Calculations on ordered InAs<sub>0.25</sub>P<sub>0.75</sub> (No. 121) (gap: G0W0, wavelength: 589, thickness: 500) with r2SCAN with independent particles and G0W0's gap, where absorption reaches 1 per μm yield a threshold energy hν for an absorption coefficient of 1 per micron of 1.14 eV.

With r2SCAN with independent particles and HSE06's gap, where absorption reaches 1 per μm, we obtain for RbKO (No. 129) (gap: HSE06, wavelength: 589, thickness: 500) a threshold energy hν for an absorption coefficient of 1 per micron of 3.65 eV.

With r2SCAN+rVV10 with independent particles and HSE06's gap, where absorption reaches 1 per μm, we obtain for EuSO<sub>4</sub> (No. 88) (gap: HSE06, wavelength: 589, thickness: 500) a threshold energy hν for an absorption coefficient of 1 per micron of 4.41 eV.

With r2SCAN with independent particles and G0W0's gap, where absorption reaches 1 per μm, we obtain for NaSH (No. 11) (gap: G0W0, wavelength: 589, thickness: 500) a threshold energy hν for an absorption coefficient of 1 per micron of 5.83 eV.